Formula & Symmetry & System & Method & Remark & ⁶⁹Ga nuclear quadrupole coupling eQV_zz/h [MHz] & net unpaired spin inside the atomic Voronoi polyhedron [electrons] \\
\hline
wurtzite GaN & P6$_3$mc & Fe dopant on a Ga site next to a Li dopant on a Ga site (FeGa–LiGa), charge 0, spin 5/2, about C1 symmetry, nucleus: Ga with 4 N at 1.94 to 1.95 Å, 3.21 Å from the atom with the most spin & PBEsol on HSE06 geometries & the ground state is unsure; may be spin-contaminated; not a gapped ground state in this method & 8.22 & 0.023 \\
β-Ga$_2$O$_3$ & C2/m & N dopant on an O site next to a Sn dopant on a Ga site (NO–SnGa), charge +1, spin 1/2, on the Ga site with 6 O at a mean 2.00 Å and the O site with 3 Ga at a mean 1.87 Å, about Cs symmetry, nucleus: Ga with 6 O at 1.93 to 2.09 Å, 3.42 Å from the atom with the most spin & DD-PBE0 on HSE06 geometries & - & 9.78 & -0.001 \\